a single H2O molecule on a suspended graphene membrane with one hydrogen-passivated pore (ten atoms of two fused rings removed, 8 edge sites, one H per site) (at the physisorption minimum) was studied in r2SCAN+rVV10, where its centre-of-mass distance to the sheet's mid-plane equals 1.35 angstrom, its COM-to-defect-center distance projected onto the sheet plane equals 0.02 angstrom, its angle between the line from the molecule's O to the mean of its H and the normal that points away from the sheet equals 2 degrees, its q_Bader(molecule) equals 0.00 e, its smallest separation between oxygen in the molecule and hydrogen in the sheet equals 2.54 angstrom and its shortest distance from the molecule's H to the sheet's H equals 2.49 Å.